Q: What does r2SCAN on r2SCAN+rVV10 geometries give for a C atom (in C6H19GaHfN3O2; bonded to 3 H and N; one of 6 alike) of the adsorbed product of the step Ga-O-H* + Hf(NMe2)4 → Ga-O-Hf(NMe2)3* + HNMe2 (earlier: GaMe3 binds at O-H and loses Me as CH4, then H2O replaces the grafted group's Me with OH, releasing CH4 (twice)) on α-cristobalite SiO2(101) slab with single (Q3) silanols at a coverage of 4.9 nm⁻² (coverage 0.61 per nm²) (remark: the product may have lower forms)?
A: The Bader effective charge of carbon in the ground state is 0.39 e, the final-state partial charge on C from Bader analysis, including the charge of the core hole is -0.74 e, the change in adsorbate Bader electron population from the ground state to the core-hole state (overestimates electron transfer) is 0.07 and the range of initial-state C 1s core-level shifts among like atoms (max − min) is 0.42 eV.

Q: What does r2SCAN on r2SCAN+rVV10 geometries give for a C atom (bonded to 2 H and 2 C) of intact adsorbed (2,4-dimethylpentadienyl)(ethylcyclopentadienyl)ruthenium on OH-terminated m-HfO2(-111) (terminal OH: 2.3 nm⁻², bridging OH: 2.3 nm⁻²) (coverage 0.76 per nm²)?
A: The Bader effective charge of carbon in the ground state is 0.03 e, the final-state partial charge on C from Bader analysis, including the charge of the core hole is -1.07 e and the change in adsorbate Bader electron population from the ground state to the core-hole state (overestimates electron transfer) is 0.08.

Q: What does r2SCAN on r2SCAN+rVV10 geometries give for a C atom (bonded to 3 H and Al; one of 2 alike) of intact adsorbed AlHMe2 on O(2×2)/Ru(0001) surface with hcp-site O at 1/4 ML coverage (coverage 0.99 per nm²) (remark: partly dissociated, with a bond stretched by over 18%; at best metastable, as a reacted form is lower)?
A: The Bader effective charge of carbon in the ground state is -0.71 e, the final-state partial charge on C from Bader analysis, including the charge of the core hole is -1.38 e and the change in adsorbate Bader electron population from the ground state to the core-hole state (overestimates electron transfer) is 0.24.